formula & system & theory & remark & E_a,app (from the gas-phase reactant) [eV] \\
\hline
reaction Ru(cymene)(tmm)* → Ru(CH2C(CH)CH2)(cymene)* + H* on Ru(0001) precovered with 1.9 tmm per nm² & 1.59 nm² cell, cymene: p-cymene, tmm: trimethylenemethane & r2SCAN+rVV10//rev-vdW-DF2 & the same calculation in rev-vdW-DF2 missed its lab check on clean surfaces' barriers; the barrier may be too low, as DFT didn't follow the whole path; any barrier to entering the layer is left out & -0.97 \\